Cd substituting for In (site 1 of 5) in monoclinic Cu11In9 [P2/m] (1 out of 18) was studied in r²SCAN, where its ΔE_sub equals -0.09 eV.
Within optB88-vdW, vanadium substituting for Hf (site 2 of 2) in rhombohedral Hf5NbN6 [R32] (1 out of 20) is found to have a DOS near E_F (about ±0.4 eV) of 0.310 states/eV per atom.
orthorhombic Zr3TiGe2 [Fmm2] was studied in PBEsol+DMFT, where its maximum long-time d-shell magnetic moment in the paramagnetic phase equals 0.143 μB, its maximum equal-time d-shell moment equals 1.632 μB and its mass enhancement factor equals 1.071.
monoclinic HfTaWSn [Pm] was studied in GGA-PBEsol, where its density equals 14.51 g cm⁻³, its avg. NN distance r_NN equals 2.791 angstrom, its average distance d_avg from W to the 8 nearest atoms equals 2.838 angstrom and its average distance d_avg from Ta to the 8 nearest atoms equals 2.844 angstrom.
monoclinic In6Al2N5P3 [Cm] was studied in r²SCAN, where its DOS near E_F (about ±0.4 eV) equals 0.028 states/eV per atom.
A (110) slab of orthorhombic AlVO4 [Cmcm] (9.1 Å thick layer) was studied in r²SCAN, where its IP equals 8.07 eV.
Within BEEF-vdW, the (001) surface of CoPd2Ni5 [Immm] (22.5 Å film) (remark: doubtful: it includes the strain energy of another functional's geometry) is found to have a surface formation energy of 1.89 J/m2.
orthorhombic RbLiH2Cl4 [I222] was studied in GGA-PBEsol, where its formation enthalpy equals -1.28 eV per atom.